[MACE-MPA-0 (machine-learned potential)] BaScAsO5 in C2/c, neutral Sc vacancy, 32-atom cell, from the pure elements: defect formation energy = 11.1 eV
[r2SCAN+rVV10] NiY2Zn7 in P-4m2, neutral Vac_Zn (site 4 of 5), 30-atom cell, chemical potentials of the pure elements: defect formation energy = 0.9 eV
[r2SCAN+SOC] AgSTl in Pnma, neutral Cu_i, 24-atom cell, chemical potentials of the pure elements (remark: doubtful: it includes the strain energy of another functional's geometry): defect formation energy = 0.9 eV
[optPBE-vdW] SrHf3N4 in P63/mmc, neutral Sr interstitial, 48-atom cell, from the pure elements (remark: doubtful: it includes the strain energy of another functional's geometry): defect formation energy = 10.3 eV
[r2SCAN+SOC] HfRh6Si4 in P-6m2, neutral Rh_Si (9-fold site), 33-atom cell, chemical potentials of the pure elements: defect formation energy = 5.7 eV
[GAM] O12Sr4TaTi3 in Im-3m, neutral O_i, 40-atom cell, chemical potentials of the pure elements (remark: doubtful: it includes the strain energy of another functional's geometry): defect formation energy = 0.6 eV
[rVV10] Hf2S10Sn3 in P-3m1, neutral Vac_S (site 5 of 5), 45-atom cell, chemical potentials of the pure elements: defect formation energy = 1.4 eV
[r2SCAN+SOC] CaScCu2Ge2 in P-3m1, neutral Sc vacancy, 24-atom cell, from the pure elements (remark: doubtful: it includes the strain energy of another functional's geometry): defect formation energy = 3.0 eV